Simulation summary

CuScTe2 [C2/m] | r2SCAN+rVV10 | average volume per atom 25.0 Å3/atom